Calculated properties

- Ca3(PO4)2 (space group R-3m), electrons: HSE06 + spin-orbit coupling Seebeck coefficient at 900 K and a carrier concentration of 1e+18 cm⁻³ -691 μV/K, Seebeck coefficient at 900 K and a carrier concentration of 1e+19 cm⁻³ -494 μV/K, Seebeck coefficient at 900 K and a carrier concentration of 1e+20 cm⁻³ -307 μV/K, Seebeck coefficient at 900 K and a carrier concentration of 1e+21 cm⁻³ -152 μV/K
- BiSbTe₃ (space group P2/m), holes in the valence band: HSE06 + spin-orbit coupling Seebeck coefficient at 900 K and a carrier concentration of 1e+18 cm⁻³ 31 μV/K, Seebeck coefficient at 900 K and a carrier concentration of 1e+21 cm⁻³ 91 μV/K
- Ba2BiScO6 (space group Fm-3m), holes: HSE06 + spin-orbit coupling Seebeck coefficient at 900 K and a carrier concentration of 1e+18 cm⁻³ 859 μV/K, Seebeck coefficient at 900 K and a carrier concentration of 1e+19 cm⁻³ 660 μV/K, Seebeck coefficient at 900 K and a carrier concentration of 1e+20 cm⁻³ 462 μV/K, Seebeck coefficient at 900 K and a carrier concentration of 1e+21 cm⁻³ 266 μV/K
- Sn₅TeS₄ (space group C2/m), holes in the valence band: r²SCAN + spin-orbit coupling (remark: The undoped crystal's own electrons and holes change the coefficient by 10 μV/K or more up to 10¹⁹ per cm³ at 300 K, up to 10¹⁹ at 600 K and up to 10²⁰ at 900 K, and the second set's often at heavier doping and lower temperature too. Those values hang on the gap, and on giving electrons and holes the same relaxation time. r2SCAN can close a real gap. HSE06 gives these bands no gap) Seebeck coefficient at 900 K and a carrier concentration of 1e+18 cm⁻³ 9 μV/K
- Sb₃O₄F (space group P2₁/c), holes in the valence band: HSE06 + spin-orbit coupling Seebeck coefficient at 900 K and a carrier concentration of 1e+18 cm⁻³ 694 μV/K, Seebeck coefficient at 900 K and a carrier concentration of 1e+19 cm⁻³ 496 μV/K, Seebeck coefficient at 900 K and a carrier concentration of 1e+20 cm⁻³ 301 μV/K, Seebeck coefficient at 900 K and a carrier concentration of 1e+21 cm⁻³ 131 μV/K
- YWC₂ (space group Pnma), holes in the valence band: r²SCAN + spin-orbit coupling (remark: The undoped crystal's own electrons and holes change the coefficient by 10 μV/K or more up to 10²¹ per cm³ at 300 K, up to 10²¹ at 600 K and up to 10²¹ at 900 K, and the second set's often at heavier doping and lower temperature too. Those values, of which some even have their sign reversed, hang on the overlap, and on giving electrons and holes the same relaxation time. r2SCAN can close a real gap. HSE06 gives these bands no gap) Seebeck coefficient at 900 K and a carrier concentration of 1e+18 cm⁻³ -4 μV/K, Seebeck coefficient at 900 K and a carrier concentration of 1e+19 cm⁻³ -4 μV/K, Seebeck coefficient at 900 K and a carrier concentration of 1e+20 cm⁻³ -4 μV/K, Seebeck coefficient at 900 K and a carrier concentration of 1e+21 cm⁻³ -4 μV/K
- half-Heusler VCoSn, negative charge carriers (e⁻): HSE06 + spin-orbit coupling Seebeck coefficient at 900 K and a carrier concentration of 1e+18 cm⁻³ -643 μV/K, Seebeck coefficient at 900 K and a carrier concentration of 1e+19 cm⁻³ -581 μV/K, Seebeck coefficient at 900 K and a carrier concentration of 1e+20 cm⁻³ -386 μV/K, Seebeck coefficient at 900 K and a carrier concentration of 1e+21 cm⁻³ -200 μV/K
- Sr₅Sn₂P₆ (space group Pbam), holes in the valence band: r²SCAN + spin-orbit coupling (remark: The undoped crystal's own electrons and holes change the coefficient by 10 μV/K or more up to 10¹⁸ per cm³ at 600 K and up to 10¹⁹ at 900 K, and the second set's often at heavier doping and lower temperature too. Those values hang on the gap, and on giving electrons and holes the same relaxation time. r2SCAN usually makes a gap too narrow. HSE06 gives these bands a gap of 1.02 eV) Seebeck coefficient at 900 K and a carrier concentration of 1e+18 cm⁻³ 0 μV/K